We ran PET-OMat-S (machine-learned potential) on monoclinic NbPtGe (niobium platinum germanide) (No. 11) and found that its shear modulus (Hill average) is 53.40 GPa, its Young's modulus (Hill average) is 144.4 GPa, its Poisson's ratio (Hill average) is 0.352, its longitudinal speed of sound in a polycrystal is 4.407 km/s, its transverse speed of sound in a polycrystal is 2.105 km/s and its elastic Debye temperature is 276.5 K. We ran DFT-HSE06 on rhombohedral Ba2RhPd intermetallic (No. 160) (+2.25% axial strain in the [1-100] direction) and found that its volume is 38 Å³ per atom. We ran DFT-HSE06 on hexagonal YZnP (yttrium zinc phosphide) (No. 187) and found that its volume is 18 Å³ per atom. When rhombohedral Cd5Se3Te2 (No. 160) (-1.5% axial strain in the [0001] direction) is calculated with DFT-PBEsol, the lowest optical phonon at the zone centre (negative if imaginary) is 20.46 cm⁻¹. When trigonal PtTiNb2S8 (platinum titanium niobium sulfide) (No. 156) (+2.4% equibiaxial strain in (0001)) is calculated with r²SCAN+D3(BJ), the volume is 20 Å³ per atom. We ran rev-vdW-DF2 on Nb2Pd (Fmmm) (+1% biaxial strain in the (100) plane, other dimensions held) and found that its theoretical band gap is 0.0 eV. When orthorhombic Cu2HgGeS2Te2 (No. 42) (-1.6% equibiaxial strain in (010)) is calculated with PET-OMat-S (machine-learned potential) (remark: without LO-TO splitting), the highest zone-center phonon frequency is 310 cm⁻¹. When tetragonal SrTiNiAs2 (strontium titanium nickel arsenide) (No. 119) is calculated with PET-OMat-S (machine-learned potential), the formation energy is -0.9 eV per atom.